When Ta4Cr3 (I4/mmm) is calculated with PET-OMat-S (machine-learned potential), the c44 is 43.92 GPa, the Poisson's ratio νH in the Hill approximation is 0.370, the polycrystalline longitudinal elastic wave velocity vl is 4.616 km/s, the polycrystalline shear wave velocity is 2.100 km/s and the elastic Debye temperature θD is 283.6 K. When CaK2Se2 (P-3m1) (-0.8% biaxial strain in the (10-10) plane) is calculated with PET-OMat-S (machine-learned potential), the volume per atom is 32.3 Å³ per atom. We ran DFT-PBEsol on NiAu5Ga2Bi2 (P3m1) and found that its volume per atom is 20.5 Å³ per atom. We ran DFT-PBEsol on H4PbNCl3 (R3) and found that its a-axis length is 7.438 Å, its lattice constant c is 10.64 Å, its calculated density is 3.240 g/cm3 and its average nearest-neighbour interatomic distance is 1.618 Å. When Ge6Se5Te (C2/m) (at 8 GPa) is calculated with MS2, the volume per atom is 20.2 Å³ per atom. We ran DFT-HSE06 on CaOF (C2/m) (+3.6% biaxial strain in the (001) plane) and found that its maximum first-shell bond length around calcium is 2.494 Å and its strain along the (001) plane normal is -3.337 %. When Mn2Al (I4/mmm) (+0.5% biaxial strain in the (110) plane) is calculated with MACE-MPA-0 (machine-learned potential), the volume per atom is 11.8 Å³ per atom. When ε-TeI4 (+0.75% uniaxial strain along [001]) is calculated with rev-vdW-DF2, the volume per atom is 41.8 Å³ per atom.